Computed values

formula	space group	case	method	remark	energy of substitution [eV]
Ca2Pt3AlSi4 (calcium platinum aluminum silicide)	C222	platinum-site palladium (PdPt) (4-fold site), site fraction 1/9	DFT (r2SCAN)	doubtful: it includes the strain energy of another functional's geometry	0.47
potassium bisulfide (KHS)	R3m	Rb-on-K substitution, on 1 of 12 sublattice sites	DFT-PBEsol	-	0.05
La2NiAl4Ge2 (lanthanum nickel aluminum germanide)	I4/mmm	lanthanum-site calcium (CaLa), site fraction 1/8	hybrid DFT (HSE06)	-	0.71
Yb-Co-In compound YbCoIn5	P4/mmm	indium-site lead (PbIn) (12-fold site), site fraction 1/20	PET-OMat-S (machine-learned potential)	-	0.39
Mo2RuSe4	P-1	S substituting for Se (site 4 of 4), 1 in 16	hybrid DFT (HSE06)	-	-0.24
BaMg6Al2	P4/mmm	Sn substituting for Mg (12-fold site), 1 in 48	TM	doubtful: it includes the strain energy of another functional's geometry	-0.71
Cs2AgNbSe4	Fddd	Sn substituting for Nb, 1 in 4	r²SCAN+D3(BJ)-ATM	doubtful: it includes the strain energy of another functional's geometry	2.99
YPd6Sb	P4/mmm	In substituting for Sb, 1 in 4	optPBE-vdW	-	-0.73
HfZrSe2Te2	P3m1	In substituting for Zr (site 1 of 2), 1 in 6	rVV10	-	2.84
Cu3SbSe4	I-42m	antimony-site molybdenum (MoSb), site fraction 1/4	DFT (LDA)	doubtful: it includes the strain energy of another functional's geometry	0.27
antiferrodistortive strontium titanium oxide	-	strontium-site bismuth (BiSr), site fraction 1/8	MACE-MPA-0+D3(BJ) (machine-learned potential)	-	5.13
Zr-Ag-Cu compound ZrAgCu	P-6m2	zirconium-site niobium (NbZr), site fraction 1/12	DFT (r2SCAN)	doubtful	0.58
Na2H4BO4Cl	P4/nmm	F substituting for Cl, 1 in 4	SevenNet-l3i5 (machine-learned potential)	-	-1.51
Mg2SiO4	Fd-3m	Zr substituting for Mg, 1 in 8	r²SCAN+D3(BJ)-ATM	-	3.15
α-PbO2	Pbcn	Ga substituting for Pb, 1 in 8	AM05	doubtful: it includes the strain energy of another functional's geometry	-0.14
GaIn5Se3S3	P3m1	gallium-site silicon (SiGa), site fraction 1/4	DFT (LDA)	doubtful: it includes the strain energy of another functional's geometry	1.64
Hf2ZrVS8 (hafnium zirconium vanadium sulfide)	P2/m	sulfur-site nitrogen (N_S) (next to 2 Hf and 1 V), site fraction 1/16	HSE06+D3(BJ)	doubtful: it includes the strain energy of another functional's geometry	1.58
ZrTi5C6 (zirconium titanium carbide)	P-3m1	carbon-site nitrogen (NC) (site 1 of 3), site fraction 1/24	DFT (r2SCAN)	-	-2.33
Ag4CdGe2S7	Cc	Br substituting for S (site 6 of 7), 1 in 14	DFT (r2SCAN)	-	0.42
HfNi2Si2 (hafnium nickel silicide)	I4/mmm	nickel-site cadmium (CdNi), site fraction 1/10	MACE-MPA-0 (machine-learned potential)	-	2.79
NbMo2Si6 (niobium molybdenum silicide)	C222	molybdenum-site vanadium, site fraction 1/8	DFT (r2SCAN)	-	-0.04
Si4C3Ge	Pmm2	P substituting for C (site 2 of 2), 1 in 12	DFT (LDA)	doubtful: it includes the strain energy of another functional's geometry	0.47
barium orthothiosilicate (Ba2SiS4)	Ama2	silicon-site aluminum (AlSi), site fraction 1/4	r²SCAN+D3(BJ)	-	0.87
stannite copper zinc tin selenide	-	copper-site tellurium (TeCu), site fraction 1/8	optPBE-vdW	doubtful: it includes the strain energy of another functional's geometry	1.92
Mg8LaSb6	R-3	Bi substituting for Sb, 1 in 12	DFT-PBEsol	-	0.38
NpN	Fm-3m	Hf substituting for Np, 1 in 16	DFT (r2SCAN)	doubtful	-0.77
Rh6HfGe3P	P-6m2	germanium-site tin (SnGe), site fraction 1/9	DFT-PBEsol	-	0.88
Rb2Cu2TiS4	P42/mcm	Cd substituting for Cu, 1 in 8	DFT (LDA)	doubtful: it includes the strain energy of another functional's geometry	1.31
Nb3WSeTe7	Cm	As substituting for Se, 1 in 4	rev-vdW-DF2	doubtful: it includes the strain energy of another functional's geometry	1.05
Y2VO5 (yttrium vanadium oxide)	C2/c	vanadium-site chromium (Cr_V), site fraction 1/4	DFT (r2SCAN)	-	1.50
Hf-Pd compound Hf4Pd	I4/mmm	hafnium-site molybdenum (MoHf) (13-fold site), site fraction 1/20	PET-OMat-S (machine-learned potential)	-	0.96
A15 PtNb3	-	platinum-site copper (CuPt), site fraction 1/8	hybrid DFT (HSE06)	-	2.15